r2SCAN run on P4RuSn4 (P1, triclinic) finished: computed VBM–CBM gap = 0.78 eV
EAM (force field) run on AgCu5 (P4/mmm, tetragonal) finished: volume per atom = 13.0 Å³/atom
PBEsol+SOC run on GeI6Mn2 (P-31m, trigonal) (remark: not the ground state) finished: maximum site-projected spin moment = 4.338 μ_B, largest magnitude of the atomic orbital moment μ_L = 0.027 μ_B
r2SCAN run on ordered W0.5Mo0.5Ni (P4/mmm, tetragonal), zirconium substituting for tungsten, site fraction 1/8 finished: density of states N(E) averaged over approximately E_F ± 0.4 eV = 0.880 states/eV per atom
r2SCAN run on cubic strontium nickelate, magnesium substituting for nickel, site fraction 1/8 finished: cell parameter a = 3.815 Å, mean dopant-site bond length (CN = 6) = 2.009 Å, change in cell volume per atom = 1.063 %
HSE06 run on Br5CdCs3 (I4/mcm, tetragonal), zinc substituting for cadmium, site fraction 1/4 finished: computed maximum gap around the Fermi energy = 4.425 eV, computed E_LUMO − E_HOMO = 4.425 eV
r2SCAN run on ZrTa5Al2C4 (P-3m1), V substituting for Ta (site 3 of 3), 1 in 20 finished: cell parameter a = 3.120 Å, unit cell dimension c = 19.17 Å, mean dopant-site bond length (CN = 6) = 2.186 Å, change in cell volume per atom = -0.572 %
PBEsol+U+SOC run on CsFeCl4 (Pnma) finished: maximum site-projected spin moment = 4.046 μ_B, largest magnitude of the atomic orbital moment μ_L = 0.036 μ_B
HSEsol+SOC run on Hf4ZrS8Te2, sheet finished: computed maximum gap around the Fermi energy = 0.626 eV, computed E_LUMO − E_HOMO = 0.626 eV
SevenNet-l3i5 (machine-learned potential) run on Al4Cu3Mn (P4/mmm, tetragonal) finished: stiffness matrix element C44 = 38.85 GPa, isotropic Poisson ratio (VRH) = 0.396, polycrystalline longitudinal sound velocity = 5.509 km s⁻¹, transverse wave speed c_T in a polycrystalline solid = 2.282 km s⁻¹, Debye temperature Θ_D from the average sound velocity = 324.4 K
PBEsol+D3(BJ) run on Rb2HOBr (P21/m) finished: computed VBM–CBM gap = 3.32 eV
HSE06 run on CN4Sc5 (I4/m, tetragonal) (remark: doubtful: it includes the strain energy of another functional's geometry) finished: enthalpy of formation = -1.67 eV/atom